First-principles data

DFT (PBEsol) gives gold indium antimonide (AuInSb) in R-3m, No. 166 a bulk modulus of 79 GPa.
DFT (PBEsol) gives In3GaAsSb3 in Pm a bulk modulus of 47 GPa.
DFT (PBEsol) gives cesium rubidium yttrium selenide (CsRbY2Se4) in P-6m2, No. 187 a bulk modulus of 39 GPa.
DFT (PBEsol) gives the Hf-Mo-Ni compound HfMoNi6 in P-6m2, No. 187 a bulk modulus of 229 GPa.
SevenNet-l3i5+D3(BJ) (machine-learned potential) gives CdZn2TeO6 in R3, No. 146 a bulk modulus of 142 GPa.
DFT (PBEsol) predicts that magnesium zinc cadmium selenide (MgZnCdSe3) in P2_1, No. 4 has a bulk modulus of 54 GPa.
DFT (PBEsol) predicts that Au4Al2Sn3BiSb2 in I-42m has a bulk modulus of 81 GPa.
DFT (r2SCAN) predicts that ZnPbSeTe in Cc, No. 9 (remark: doubtful: this method may have relaxed the cell to another structure than the given one) has a bulk modulus of 30 GPa.
MACE-MPA-0 (machine-learned potential) predicts that the Zr-Cu-Pd-Au compound ZrCuPdAu in Pmmm, No. 47 (remark: doubtful: it relaxed to a cell whose proportions differ from the given one's by over 8%) has a bulk modulus of 127 GPa.
DFT (PBEsol) predicts that CrVO4-type TlPO4 has a bulk modulus of 71 GPa.
DFT (PBEsol) predicts that Mg2Hg2ZnSe5 in R3m has a bulk modulus of 51 GPa.
PET-OMat-S (machine-learned potential) predicts that the In-Ag-Sn compound In2AgSn2 in P3m1, No. 156 (remark: doubtful: it relaxed to a cell whose proportions differ from the given one's by over 8%) has a bulk modulus of 37 GPa.
DFT (PBEsol) predicts that Al4PN3 in Pm-3m has a bulk modulus of 190 GPa.
DFT-LDA gives the Nb-Mo compound Nb3Mo5 in Im-3m, No. 229 a bulk modulus of 255 GPa.
SevenNet-l3i5 (machine-learned potential) predicts that the Ca-Pt-Au-In compound CaPtAuIn in R3m, No. 160 has a bulk modulus of 67 GPa.
SevenNet-0 (machine-learned potential) gives Li2BiSbSe4 in P2/m a bulk modulus of 39 GPa.
DFT (PBEsol) predicts that ordered CsCl0.2I0.8 in Immm, No. 71 has a bulk modulus of 10 GPa.
DFT-LDA gives Mg3BN3 in P4/mmm, No. 123 a bulk modulus of 130 GPa.
PBE0+SOC gives SnCsO6I in P312, No. 149 a bulk modulus of 52 GPa.
PET-OMAD-S (machine-learned potential) gives ordered Cs0.5Rb0.5Te in Pmc2_1, No. 26 a bulk modulus of 14 GPa.
PET-OMat-S (machine-learned potential) predicts that the Ti-Au-Al compound TiAu2Al in P6_3/mmc, No. 194 has a bulk modulus of 133 GPa.
DFT (r2SCAN) gives indium telluride (In2Te5) in I4/m, No. 87 a bulk modulus of 17 GPa.
DFT-LDA gives LiLuNiSn in F-43m a bulk modulus of 105 GPa.
MACE-MPA-0 (machine-learned potential) predicts that the Cr-Mn-Pd compound CrMn2Pd in Fm-3m, No. 225 (remark: doubtful: the cell is unstable against strain in DFT) has a bulk modulus of 135 GPa.